Calculations on orthorhombic intermetallic YRhBi in Pnma, orthorhombic with DFT (r2SCAN) yield a 4d-projected local density of states at the Fermi level per eV per yttrium atom of 0.48, a 4d-projected local density of states at the Fermi level per eV per rhodium atom of 0.51, a 6s-projected local density of states at the Fermi level per eV per bismuth atom of 0.028 and a 6p-projected local density of states at the Fermi level per eV per bismuth atom of 0.33.
With DFT (r2SCAN), we obtain for SrZn11Ga in C2/m a 4d-projected local density of states at the Fermi level per eV per strontium atom of 0.51, a 3d-projected local density of states at the Fermi level per eV per zinc atom of 0.006, a 4s-projected local density of states at the Fermi level per eV per gallium atom of 0.037 and a 4p-projected local density of states at the Fermi level per eV per gallium atom of 0.25.
With DFT (r2SCAN), we obtain for orthorhombic yttrium rhodium silicide (YRh4Si2) in Pnma, orthorhombic a 4d-projected local density of states at the Fermi level per eV per yttrium atom of 0.22, a 4d-projected local density of states at the Fermi level per eV per rhodium atom of 0.42 and a 3p-projected local density of states at the Fermi level per eV per silicon atom of 0.16.
With DFT (r2SCAN), we obtain for tetragonal intermetallic Ni4Al in I4/m, tetragonal a 3d-projected local density of states at the Fermi level per eV per nickel atom of 0.96 and a 3p-projected local density of states at the Fermi level per eV per aluminum atom of 0.20.
Calculations on tetragonal intermetallic LaNi2Bi2 in P4/nmm, tetragonal with DFT (r2SCAN) yield a 5d-projected local density of states at the Fermi level per eV per lanthanum atom of 0.44, a 4f-projected local density of states at the Fermi level per eV per lanthanum atom of 0.095, a 3d-projected local density of states at the Fermi level per eV per nickel atom of 0.51, a 6s-projected local density of states at the Fermi level per eV per bismuth atom of 0.026 and a 6p-projected local density of states at the Fermi level per eV per bismuth atom of 0.28.
With r²SCAN+rVV10, we obtain for orthorhombic Sr2SnSbSe5 in Cmc21, orthorhombic a 4d-projected local density of states at the Fermi level per eV per strontium atom of 0.046, a 5s-projected local density of states at the Fermi level per eV per tin atom of 0.18, a 5p-projected local density of states at the Fermi level per eV per tin atom of 0.085, a 5s-projected local density of states at the Fermi level per eV per antimony atom of 0.007, a 5p-projected local density of states at the Fermi level per eV per antimony atom of 0.49 and a 4p-projected local density of states at the Fermi level per eV per selenium atom of 0.11.
Calculations on Ni2IrPdSi2 in P4mm with DFT (r2SCAN) yield a 3d-projected local density of states at the Fermi level per eV per nickel atom of 0.43, a 5d-projected local density of states at the Fermi level per eV per iridium atom of 0.47, a 4d-projected local density of states at the Fermi level per eV per palladium atom of 0.10 and a 3p-projected local density of states at the Fermi level per eV per silicon atom of 0.19.
With DFT (r2SCAN), we obtain for Zr2TiPt in P4/mmm a 4d-projected local density of states at the Fermi level per eV per zirconium atom of 0.88, a 3d-projected local density of states at the Fermi level per eV per titanium atom of 0.63 and a 5d-projected local density of states at the Fermi level per eV per platinum atom of 0.25.
Calculations on LaNiIr in C2/m with DFT (r2SCAN) yield a 5d-projected local density of states at the Fermi level per eV per lanthanum atom of 0.37, a 4f-projected local density of states at the Fermi level per eV per lanthanum atom of 0.041, a 3d-projected local density of states at the Fermi level per eV per nickel atom of 0.30 and a 5d-projected local density of states at the Fermi level per eV per iridium atom of 0.42.
With DFT (r2SCAN), we obtain for La2Pd4Au2Ge in I4/mmm a 5d-projected local density of states at the Fermi level per eV per lanthanum atom of 0.63, a 4f-projected local density of states at the Fermi level per eV per lanthanum atom of 0.071, a 4d-projected local density of states at the Fermi level per eV per palladium atom of 0.14, a 5d-projected local density of states at the Fermi level per eV per gold atom of 0.065, a 4s-projected local density of states at the Fermi level per eV per germanium atom of 0.053 and a 4p-projected local density of states at the Fermi level per eV per germanium atom of 0.22.
Calculations on monoclinic intermetallic Y3Ag2Ga4 in C2/m, monoclinic with DFT (r2SCAN) yield a 4d-projected local density of states at the Fermi level per eV per yttrium atom of 0.75, a 4d-projected local density of states at the Fermi level per eV per silver atom of 0.060, a 4s-projected local density of states at the Fermi level per eV per gallium atom of 0.021 and a 4p-projected local density of states at the Fermi level per eV per gallium atom of 0.21.
With DFT (r2SCAN), we obtain for BaCaGa2 in Pnma a 5d-projected local density of states at the Fermi level per eV per barium atom of 0.35, a 3d-projected local density of states at the Fermi level per eV per calcium atom of 0.20, a 4s-projected local density of states at the Fermi level per eV per gallium atom of 0.013 and a 4p-projected local density of states at the Fermi level per eV per gallium atom of 0.40.